Calculated properties

Crystal  Theory  Remark  per-path rate constant for hopping in the lowest-barrier direction at 25 °C [s⁻¹]  per-path rate constant for hopping in the lowest-barrier direction at 100 °C [s⁻¹]  per-path rate constant for hopping in the lowest-barrier direction at 250 °C [s⁻¹]  per-path rate constant for hopping in the lowest-barrier direction at 400 °C [s⁻¹]
a single O adatom on Ir(110)  transition-state theory on r²SCAN+rVV10 with PBEsol's prefactor  this method missed its lab check on barriers; the program warned about an electronic state; the slab's magnetism may be an artefact  0.090  67  120000  8.1e+06
isolated tungsten adatom on the (111) surface of copper subjected to 1.5% tensile biaxial strain  transition-state theory on PBEsol with r²SCAN+rVV10's prefactor  not checked against measurements; only a scale, as the barrier is under 3 kT  9.4e+11  1e+12  1.1e+12  1.2e+12
isolated Pt adatom on Ru(0001) under 3% biaxial compressive strain  transition-state theory on RPBE with r²SCAN+rVV10's prefactor  not checked against measurements  1.1e+09  4.8e+09  2.5e+10  6.3e+10
a single Co adatom on Ta(110) under 1.5% of biaxial tension  transition-state theory on RPBE with r²SCAN+rVV10's prefactor  not checked against measurements; functionals disagree on its spin  2800  180000  2e+07  2.7e+08
isolated W adatom on W(110) with 0.25 ML of Cr substituted into the surface layer  transition-state theory on PBEsol  not checked against measurements; the added element's arrangement is assumed  8e-15  1.6e-09  0.0017  3.8